First-principles data

Within PW91, Y2Zr2O7 (space group Fd-3m) (remark: doubtful: it includes the strain energy of another functional's geometry) is found to have an E_f of -3.59 eV per atom. As measured, Y2Zr2O7 (Fm-3m) has a formation enthalpy of -985.18 kcal/mol, or -3.8838 eV/atom (298 K).
Within DFT-PBEsol, CoPdSi2 (space group P2_1) is found to have an E_f of -0.52 eV per atom.
rock salt HfN (space group Fm-3m) was studied in DFT-PBEsol, where its E_f equals -1.98 eV per atom. Experiment gives it a formation enthalpy of -88.2 kcal/mol (B1, 298 K).
Within DFT-PBE, rock salt LaSb (space group Fm-3m) (remark: doubtful: it includes the strain energy of another functional's geometry) is found to have an E_f of -1.27 eV per atom. Experiment gives it a formation enthalpy of -70.8 kcal/mol (NaCl type).
Within MACE-MPA-0 (machine-learned potential), CoNiCu (space group Imm2) is found to have an E_f of 0.09 eV per atom.
ordered Si1.5Ge1.5N4 (space group Pm) was studied in PET-OMAD-S (machine-learned potential), where its E_f equals -0.71 eV per atom.
CsErSe4 (space group P4/nbm) was studied in DFT (r2SCAN) (remark: not the ground state; doubtful: it includes the strain energy of another functional's geometry), where its E_f equals -1.34 eV per atom.
ordered Rb0.5Na0.5Ta2O6 (space group F-43m) was studied in DFT (r2SCAN) (remark: doubtful: it includes the strain energy of another functional's geometry), where its E_f equals -2.66 eV per atom.